With HISS, we obtain for a near-interface oxygen vacancy at Al$_{2}$O$_{3}$/4H-SiC(0001) (depth 3.4 Å in a-Al$_{2}$O$_{3}$ from interface 1 with the Si face (0001) of 4H-SiC, site with 3 Al neighbours) (remark: one site in one model; a metastable level in HSE06; includes a wider rearrangement of the stack; not converged with the cell's size; the same calculation in HSE06 missed its lab check) a +1/0 CTL referenced to the 4H-SiC VBM of 1.34 eV.

With r²SCAN, we obtain for a Si vacancy with added H near the interface of SiO2 on the polar faces of 4H-SiC (3.2 Å into the 4H-SiC from interface 1, the Si face, (0001), of 4H-SiC against SiO2) (remark: one site in one model; the same calculation in HSE06 missed its lab check) a -1/-2 CTL referenced to the 4H-SiC VBM of 1.68 eV and a -2/-3 CTL referenced to the 4H-SiC VBM of 2.30 eV.